We ran DFT-PBE on BaMn2As2 (I4/mmm) (without spin polarization) and found that its density of states within about 0.4 eV of the Fermi level is 1.315 states/eV per atom and its energy relative to the ferromagnetic start is 283.7 meV per Mn atom.

When SrGaGeH (P3m1) is calculated with GW (G₀W₀@LDA), the calculated band gap is 0.7 eV.

We ran DFT-PBEsol on Mn2AuPdNi4 (Pmmm) and found that its energy of formation is -0.1 eV per atom.

When HfNiGe (F-43m) is calculated with DFT-PBE, the hole mass (harmonic mean over directions) is 0.514 m_e, the shear modulus (Hill average) is 81.88 GPa, the Young's modulus (Hill average) is 206.3 GPa, the elastic constant C11 is 245.4 GPa and the elastic constant C12 is 91.93 GPa.

We ran GFN1-xTB (tight binding) on AgCuHgI4 (P222) and found that its bulk modulus is 17 GPa.

We ran PET-OMat-S (machine-learned potential) on Mn3ZnN (Pm-3m) (-1% biaxial strain in the (001) plane) and found that its energy relative to the unstrained cell is 1.718 meV/atom and its mean in-plane stress, positive in tension is -2.728 GPa.

We ran DFT-PBEsol on InCoF4 (P-43m) (in the InTiF4 lattice) and found that its density of states within about 0.2 eV of the Fermi level is 0.936 states/eV per atom and its largest spin moment on one atom is 2.780 μB.

We ran DFT-PBE on Ni2InSb (P21) and found that its energy of formation is 0.0 eV per atom.